Simulation summary

Σ31 (7-32)[11-2] symmetric tilt grain boundary in fcc Al by r2SCAN + Landauer transport (remark: this method missed its lab check) → specific resistance 0.302 fΩ m², mean electron reflection probability 30.2 %, Landauer conductance per area 0.9985 ×10¹⁵ S/m²
zinc-blende SiGe (No. 216), H at an interstitial site paired with O at an interstitial site ($\mathrm{H_{i}}$–$\mathrm{O_{i}}$), an ordered alloy, charge 0, spin 1/2, about Cs symmetry, nucleus: Si with 4 Ge at 2.38 to 2.40 Å, 2.38 Å from the atom with the most spin by HSE06 (remark: this charge is never the stable one; the isotropic part lacks core polarization) → principal ²⁹Si hyperfine value (smallest in size) -21.7 MHz, principal ²⁹Si hyperfine value (middle in size) -24.9 MHz, principal ²⁹Si hyperfine value (largest in size) -37.8 MHz